Calculated properties

We ran HSE on the Y–H complex (Y_Zr–H_i) in HfZrO4 (Pc) (polar orthorhombic phase, Hf and Zr in alternate (001) planes, charge -1, spin 1/2, about C1 symmetry, nucleus: Zr with 7 O at 2.11 to 2.28 Å and 1 H at 2.50 Å, with the most spin) (remark: hardly checked against measurements for such a metal; this charge is never the stable one; much of the isotropic part may be the PAW potential's error; the isotropic part is numerically unsure by about 3 MHz; the orbital term is left out, and may be large; the isotropic part lacks core polarization) and found that its smallest-magnitude principal value of the ⁹¹Zr hyperfine tensor is 6.21 MHz, its intermediate-magnitude principal value of the ⁹¹Zr hyperfine tensor is 60.0 MHz and its largest-magnitude principal value of the ⁹¹Zr hyperfine tensor is 63.2 MHz. We ran HSE on the Si–Y complex (Si_Zr–Y_Zr) in monoclinic ZrO2 (P2_1/c) (charge 0, spin 1/2, about C1 symmetry, nucleus: Zr with 7 O at 2.05 to 2.27 Å, 2.27 Å from the atom with the most spin) (remark: a lower, rearranged state exists; the isotropic part is numerically unsure by about 3 MHz; the isotropic part lacks core polarization) and found that its smallest-magnitude principal value of the ⁹¹Zr hyperfine tensor is 5.73 MHz, its intermediate-magnitude principal value of the ⁹¹Zr hyperfine tensor is 5.77 MHz and its largest-magnitude principal value of the ⁹¹Zr hyperfine tensor is 7.04 MHz. We ran HSE on the F–P complex (F_O–P_Si) in zircon (ZrSiO4) (charge -1, spin 1/2, about C1 symmetry, nucleus: Zr with 1 F at 2.10 Å and 7 O at 2.17 to 2.33 Å, 3.47 Å from the atom with the most spin) (remark: hardly checked against measurements for such a metal; this charge is never the stable one; much of the isotropic part may be the PAW potential's error; the isotropic part is numerically unsure by about 3 MHz; the orbital term is left out, and may be large; the isotropic part lacks core polarization) and found that its smallest-magnitude principal value of the ⁹¹Zr hyperfine tensor is 19.0 MHz, its intermediate-magnitude principal value of the ⁹¹Zr hyperfine tensor is 42.7 MHz and its largest-magnitude principal value of the ⁹¹Zr hyperfine tensor is 48.1 MHz.